Simulation summary

formula & system & method & remark & harmonic O-H stretch wavenumber [cm-1] & O-H bond length [Å] & Bader charge of H [e] \\
\hline
interstitial H in amorphous InGaZnO4 of low density (4.75 g/cm³) & charge +1, as a hydroxyl whose O is bonded to In at 2.24 Å, In at 2.25 Å, In at 2.25 Å, with the next O 2.0 Å from H & r2SCAN meta-GGA & a learned potential made the glass; this method's wavenumbers just missed their lab check & 3529 & 0.977 & 0.62 \\